{"compound": "orthorhombic ordered ZrBr2.5Cl0.5", "space_group": "Amm2", "method": "r2SCAN+rVV10", "volume [Å^3/atom]": 30.1}
{"compound": "tetragonal SBr2 (sulfur dibromide)", "space_group": "I41md", "method": "r2SCAN+rVV10", "volume [Å^3/atom]": 31.6}